compound & theory & remark & result \\
\hline
cubic ZnSe(100) covered by tetragonal Cu$_2$ZnSnSe$_4$(100) & r2SCAN+rVV10 with HSE06 band edges & - & E$_v$(Cu$_2$ZnSnSe$_4$) - E$_v$(ZnSe) 0.70 eV; E$_c$(Cu$_2$ZnSnSe$_4$) - E$_c$(ZnSe) -0.88 eV \\
F-43m ZnSe(100) on P-4m2 AlInP2(001) [zincblende (100)], fit 4 & r2SCAN+rVV10 with HSE06 band edges & not checked against measurements & E$_v$(ZnSe) - E$_v$(AlInP$_2$) 0.10 eV; E$_c$(ZnSe) - E$_c$(AlInP$_2$) 0.25 eV \\
trigonal SrMg$_2$As$_2$(10$\bar{1}$1) covered by rhombohedral GaF$_3$(11$\bar{2}$0) & r2SCAN+rVV10 with HSE06 band edges & - & E$_v$(GaF$_3$) - E$_v$(SrMg$_2$As$_2$) -6.89 eV; E$_c$(GaF$_3$) - E$_c$(SrMg$_2$As$_2$) -0.99 eV \\
SiO$_2$(001) [P4$_1$2$_1$2] covered by hexagonal ZnO(10$\bar{1}$0) & r2SCAN+rVV10 with HSE06 band edges & - & E$_v$(ZnO) - E$_v$(SiO$_2$) 2.00 eV; E$_c$(ZnO) - E$_c$(SiO$_2$) -3.03 eV \\
cubic SrO(100) covered by orthorhombic Ba$_2$ZnBi$_2$(010) & r2SCAN+rVV10 with HSE06 band edges & - & E$_v$(Ba$_2$ZnBi$_2$) - E$_v$(SrO) 3.28 eV; E$_c$(Ba$_2$ZnBi$_2$) - E$_c$(SrO) -1.46 eV \\
F-43m ZnSe(110) on I4/mmm La2O2Te(101) & r2SCAN+rVV10 with HSE06 band edges & - & E$_v$(ZnSe) - E$_v$(La$_2$O$_2$Te) -2.32 eV; E$_c$(ZnSe) - E$_c$(La$_2$O$_2$Te) -2.60 eV \\
trigonal Pr$_2$O$_3$(0001) covered by tetragonal ScVO$_4$(100) & r2SCAN+rVV10 with HSE06 band edges & 4f levels left out & E$_v$(ScVO$_4$) - E$_v$(Pr$_2$O$_3$) -1.20 eV; E$_c$(ScVO$_4$) - E$_c$(Pr$_2$O$_3$) -2.25 eV \\
monoclinic SrNb$_2$O$_6$(010) covered by β-ZrMo$_2$O$_8$(001) & r2SCAN+rVV10 with HSE06 band edges & - & E$_v$(ZrMo$_2$O$_8$) - E$_v$(SrNb$_2$O$_6$) -0.62 eV; E$_c$(ZrMo$_2$O$_8$) - E$_c$(SrNb$_2$O$_6$) -0.80 eV \\
cubic InAs(110) covered by tetragonal InGaSb$_2$(100) [zincblende (110)] & DFT-HSE06 & not checked against measurements & E$_v$(InGaSb$_2$) - E$_v$(InAs) 0.70 eV; E$_c$(InGaSb$_2$) - E$_c$(InAs) 0.53 eV \\
trigonal SrMg$_2$Bi$_2$(0001) covered by α-BaCu$_2$S$_2$(001) & r2SCAN+rVV10 with HSE06 band edges & - & E$_v$(BaCu$_2$S$_2$) - E$_v$(SrMg$_2$Bi$_2$) -0.96 eV; E$_c$(BaCu$_2$S$_2$) - E$_c$(SrMg$_2$Bi$_2$) 0.50 eV \\
P63/mmc MoTe2(0001) on Fd-3m CoCr2O4(111) & r2SCAN+rVV10 with HSE06 band edges & - & E$_v$(MoTe$_2$) - E$_v$(CoCr$_2$O$_4$) 1.17 eV; E$_c$(MoTe$_2$) - E$_c$(CoCr$_2$O$_4$) -1.48 eV \\
I-42d MgGeP2(001) on F-43m AlAs(100), fit 2 & r2SCAN+rVV10 with dielectric-dependent hybrid r2SCAN band edges & not checked against measurements & E$_v$(MgGeP$_2$) - E$_v$(AlAs) -0.11 eV; E$_c$(MgGeP$_2$) - E$_c$(AlAs) -0.09 eV \\
tetragonal InGaSb$_2$(100) [zincblende (110)] covered by chalcopyrite CuAlTe$_2$(001) & r2SCAN+rVV10 with HSE06 band edges & - & E$_v$(CuAlTe$_2$) - E$_v$(InGaSb$_2$) -0.68 eV; E$_c$(CuAlTe$_2$) - E$_c$(InGaSb$_2$) 1.32 eV \\
rhombohedral RbLuO$_2$(0001) covered by hexagonal Sc$_2$O$_2$S(0001) & r2SCAN+rVV10 with HSE06 band edges & - & E$_v$(Sc$_2$O$_2$S) - E$_v$(RbLuO$_2$) -2.36 eV; E$_c$(Sc$_2$O$_2$S) - E$_c$(RbLuO$_2$) -4.28 eV \\
tetragonal CuGaSe$_2$(101) covered by orthorhombic BaPdS$_2$(110) & r2SCAN+rVV10 with HSE06 band edges & - & E$_v$(BaPdS$_2$) - E$_v$(CuGaSe$_2$) 0.15 eV; E$_c$(BaPdS$_2$) - E$_c$(CuGaSe$_2$) -0.01 eV \\
hexagonal BN(0001) covered by rhombohedral CuGaO$_2$(01$\bar{1}$2) & r2SCAN+rVV10 with HSE06 band edges & - & E$_v$(CuGaO$_2$) - E$_v$(BN) 1.08 eV; E$_c$(CuGaO$_2$) - E$_c$(BN) -2.00 eV \\